Computed values

We ran DFT (PBEsol) on Al2Sc5N7 (C2/m, monoclinic) (remark: doubtful: the gap is so narrow that the bands may be inverted) and found that its hole conductivity effective mass (directional harmonic mean) is 0.388 m_0.
We ran mBJ on NaOH (R3m, rhombohedral) (applied [0001]–[11-20] shear of +1.5%) (remark: doubtful) and found that its hole conductivity effective mass (directional harmonic mean) is 2.829 m_0.
When AlGa5N6 (R3, rhombohedral) (-0.8% biaxial strain parallel to (0001)) is calculated with r2SCAN meta-GGA, the hole conductivity effective mass (directional harmonic mean) is 0.559 m_0, the strain energy per atom is 2.199 meV atom⁻¹ and the average of the two in-plane principal stresses (tension taken as positive) is -3.729 GPa.
We ran DFT (PBEsol) on BaSrPb2O6 (Imm2) (+3% shear strain between [100] and [010]) (remark: doubtful) and found that its hole conductivity effective mass (directional harmonic mean) is 1.001 m_0.
We ran mBJ on MgGeSn2O6 (R3, rhombohedral) and found that its hole conductivity effective mass (directional harmonic mean) is 2.165 m_0.
When Mg2Na2CS (P4mm, tetragonal) (+0.75% biaxial strain parallel to (001)) is calculated with r2SCAN meta-GGA, the hole conductivity effective mass (directional harmonic mean) is 0.951 m_0.
When Li4YTaO6 (C2) is calculated with r2SCAN meta-GGA (remark: doubtful), the hole conductivity effective mass (directional harmonic mean) is 1.820 m_0.
When a sheet of ZrSSe (+0.8% biaxial strain in its plane) is calculated with DFT (PBEsol), the hole conductivity effective mass (directional harmonic mean) is 0.197 m_0, the strain energy per atom is 1.264 meV atom⁻¹ and the average in-plane stress σ_2D (+ tensile, − compressive) is 0.681 N/m.
We ran DFT (PBE) on HgNa2I4 (I-4, tetragonal) (-1% biaxial strain parallel to (001)) and found that its hole conductivity effective mass (directional harmonic mean) is 1.018 m_0.
When GeSi3 (P2/m) (-0.5% uniaxial strain along [100]) is calculated with DFT (PBE) (remark: doubtful: the gap is so narrow that the bands may be inverted), the hole conductivity effective mass (directional harmonic mean) is 0.205 m_0.
We ran MS2 on YLaO3 (R-3c, rhombohedral) and found that its hole conductivity effective mass (directional harmonic mean) is 0.977 m_0.
We ran DFT (PBEsol) on a two-dimensional structure of Zr2S3Se (with the lattice vectors of Sn2S3Se) and found that its hole conductivity effective mass (directional harmonic mean) is 0.214 m_0.